When VWRhPt in Pmmm (+4.5% shear strain between [100] and [001]) is calculated with DFT-r2SCAN (remark: without LO-TO splitting), the ω_max(Γ) is 252 cm^-1. We ran PBEsol+D3(BJ) on RbMg4P2As in P4/mmm, No. 123 (remark: without LO-TO splitting) and found that its ω_max(Γ) is 366 cm^-1. When Ga5PAs3Sb in R3m, No. 160 is calculated with DFT-PBEsol (remark: without LO-TO splitting), the ω_max(Γ) is 348 cm^-1. When NiSnF6 in R-3 (at 5 GPa) is calculated with DFT-PBEsol (remark: without LO-TO splitting), the ω_max(Γ) is 584 cm^-1. When AlP3 in R-3m, No. 166 is calculated with DFT-PBEsol (remark: without LO-TO splitting), the ω_max(Γ) is 401 cm^-1. When Pt5Au in P4/mmm, No. 123 (under biaxial strain of +2.4% in the (001) plane, other dimensions fixed) is calculated with EAM (force field) (remark: without LO-TO splitting), the ω_max(Γ) is 124 cm^-1. When Au2Cu2SnSb in I4mm, No. 107 (under biaxial strain of +2% in the (001) plane, other dimensions fixed) is calculated with MACE-MPA-0 (machine-learned potential) (remark: without LO-TO splitting), the ω_max(Γ) is 145 cm^-1. When Zr2ZnIn in Cmmm, No. 65 is calculated with PET-OMAD-S (machine-learned potential) (remark: without LO-TO splitting), the ω_max(Γ) is 239 cm^-1. We ran DFT-r2SCAN on TiNbVW in F-43m (at 3 GPa) (remark: without LO-TO splitting) and found that its ω_max(Γ) is 244 cm^-1. When InAl3SbAs3 in P3m1, No. 156 ((10-10)-plane biaxial strain: +3%) is calculated with PET-OMat-S (machine-learned potential) (remark: without LO-TO splitting), the ω_max(Γ) is 329 cm^-1. We ran GAM on Ag2GeTe2S in Cmc21 (remark: without LO-TO splitting) and found that its ω_max(Γ) is 297 cm^-1. We ran DFT-PBEsol on NbAsP in C2/m, No. 12 (remark: without LO-TO splitting) and found that its ω_max(Γ) is 375 cm^-1.